Formula & Symmetry & Functional & Calculated band gap [eV] \\
\hline
trigonal CsSc2S3 & P-3m1, trigonal & DFT (LDA) & 0.0 \\
orthorhombic Mg3Ni2 & Cmmm, orthorhombic & DFT-r2SCAN & 0.0 \\